DFT results

At the PBEsol level, Ir self-diffusion along the Σ3 (112)[1-10] symmetric tilt grain boundary in fcc Ir (remark: the same calculation in r2SCAN missed its lab check) shows a formation energy of the Ir vacancy of 1.69 eV and a formation energy of the Ir self-interstitial of 4.30 eV.